DFT results

## YPd4Sb2 [P42/mnm], (001) face, film 10.8 angstroms in thickness
DFT (PBEsol) results
E_vac − EF: 4.53 eV

## W5RuIr4 [P4/mmm], (101) surface, 10.9 Å film
HSE06 hybrid DFT results
E_vac − EF: 4.52 eV

## HfTi2N2 [Immm], (100) face, film 9.3 angstroms in thickness
HSE06 hybrid DFT results
E_vac − EF: 3.13 eV

## Y2ZrP3 [I4/mmm], (100) surface, 9.7 Å film
vdW-DF3-opt1 results
E_vac − EF: 3.86 eV

## NbRhAl2 [P4/mmm], (110) surface, 8.3 Å film
DFT-LDA results
E_vac − EF: 4.59 eV

## Ir2Ni5Ga [Fmmm], (110) face, film 6.3 angstroms in thickness
DFT (PBEsol) results
E_vac − EF: 5.21 eV

## SrLaO4 [Cm], (010) surface, 6.1 Å film
DFT (PBEsol) results
E_vac − EF: 4.20 eV

## MnCo4Al5 [P4/mmm], (110) surface, 6.0 Å film
optPBE-vdW results
E_vac − EF: 4.91 eV

## CoNi2Cu5 [R3m], (11-20) face, film 6.2 angstroms in thickness
r2SCAN meta-GGA results
E_vac − EF: 4.43 eV

## La3Pt4Ge2 [C2/m], (010) face, film 4.3 angstroms in thickness
HSE06 hybrid DFT results
E_vac − EF: 3.19 eV

## Y2NiSi2, (001) slab, ≈9-Å-thick layer with the outermost Y substituted by Lu, indices in the ordered crystal's lattice basis
DFT (PBEsol) results
E_vac − EF: 3.42 eV

## YbPdPb [P-62m], (10-10) face, film 20.3 angstroms in thickness
r2SCAN meta-GGA results
E_vac − EF: 3.39 eV

## HoRu2Si2 [I4/mmm], (100) surface, 4.1 Å film
optPBE-vdW results
E_vac − EF: 4.45 eV

## CoNi2Al2 [R-3m], (10-11) face, film 9.1 angstroms in thickness
HSE12s results
remark: doubtful
E_vac − EF: 4.11 eV

## Ru5GeSi4 [P4/mmm], (110) face, film 8.3 angstroms in thickness
AM05 results
E_vac − EF: 4.76 eV

## Ti8Ta6Al [R-3], (0001) face, film 11.2 angstroms in thickness
r2SCAN meta-GGA results
E_vac − EF: 3.45 eV